Computed values

formula; space group; system; method; remark; result
CrRu2; C2/m; (100) surface, 9.3 Å film; PBEsol; -; work function 4.55 eV
tetragonal PbSe2; I4/mcm, no. 140; Lu_Pb, 25% Lu doping; N12; -; theoretical gap between filled and empty levels 0.000 eV
monoclinic Pd3Ag8 (001); C2/m, no. 12; 9.8 Å slab; LDA; doubtful: it includes the strain energy of another functional's geometry; surface energy 1.71 J/m²
nevskite (BiSe); P-3m1, no. 164; Si_Bi (site 2 of 3), 16.7% Si doping; rev-vdW-DF2; -; theoretical gap between filled and empty levels 0.000 eV
Hf10MoGe5; Amm2; far pair; OFR2; doubtful: it includes the strain energy of another functional's geometry; interaction energy of the pair (negative for attraction) 0.366 eV
RbLiZnO2; I-4m2; Na substituting for Li, 1 in 5; r²SCAN; -; substitution energy 1.64 eV
CaLaZn; I4mm; (100) surface, 9.0 Å film; HSE06; -; density of states within about 0.2 eV of the Fermi level 0.908 states/eV per atom
tetragonal BaMgAsH (100); P4/nmm, no. 129; 11.0 Å slab; HSE06; -; theoretical band gap 2.03 eV
monoclinic ordered Sn0.5Si0.5Pb2; Cm, no. 8; -; r²SCAN; -; "density 7.388 g/cm³; mean distance to the nearest neighbour 2.749 Å; lattice constant a 15.60 Å; lattice constant b 4.643 Å; lattice constant c 6.707 Å; β of the conventional cell 115.5 °"
monoclinic ScInGaN3; Cm, no. 8; Ga_i^{0}, 36-atom cell, μi = μi(pure element); PET-OMat-S (machine-learned potential); -; formation energy 3.65 eV
tetragonal Ti4Fe5Al; P4/mmm, no. 123; Va_Fe^{0} (next to 6 Fe and 8 Ti), 40-atom cell, μi = μi(pure element); r²SCAN; -; formation energy 2.08 eV
Cd5Se3Te2; Cm; As substituting for Te (site 1 of 2), 1 in 6; HSE06; doubtful: it includes the strain energy of another functional's geometry; substitution energy 1.76 eV
CaMgCu; P21/c; Sn substituting for Mg, 1 in 8; HISS; -; density of states within about 0.4 eV of the Fermi level 0.419 states/eV per atom
orthorhombic Y2Pd4GaGe3; C222, no. 21; Bi_Ge (4-fold site), 1 in every 9 substituted; HSEsol; -; density of states within about 0.4 eV of the Fermi level 0.390 states/eV per atom
tetragonal Hf2Co6B; P4/mmm, no. 123; vanadium substituting for Hf, 1 in every 8 substituted; PBEsol; -; "density of states within about 0.4 eV of the Fermi level 0.862 states/eV per atom; spin polarisation near the Fermi level -33.98 %; net spin moment of the cell 9.174 μB; largest spin moment on one atom 0.626 μB"
CsAcS2; R3m; -; PET-MAD-S 1.6 (machine-learned potential); -; "shear modulus (Hill average) 19.16 GPa; Young's modulus (Hill average) 48.71 GPa; elastic constant C11 67.96 GPa; elastic constant C12 26.21 GPa; elastic constant C13 16.00 GPa; elastic constant C33 67.74 GPa"